Compound & Symmetry & Case & Method & Remark & a_iso(⁷³Ge) [MHz] & Uniaxial part (A∥ − A_iso)/2 of the Ge-73 hyperfine tensor [MHz] \\
\hline
α-quartz GeO₂ & #152 & germanium-site aluminum next to germanium-site yttrium, charge -1, spin 1/2, about C1 symmetry, nucleus: Ge with 4 O at 1.71 to 1.75 Å, 3.58 Å from the atom with the most spin & DD-PBE0 on HSE06 geometries & the isotropic part lacks core polarization & 1.50 & 0.04 \\
diamond-cubic Ge & #227 & vacancy next to hydrogen at an interstitial site, at the measured lattice, charge -2, spin 1/2, about Cs symmetry, nucleus: Ge with 4 Ge at 2.45 to 2.49 Å, 4.31 Å from the atom with the most spin, mean of 2 alike & DD-PBE0 on HSE06 geometries & probably depends on the cell's size; sensitive to the k-mesh; the isotropic part lacks core polarization & -7.33 & -1.95 \\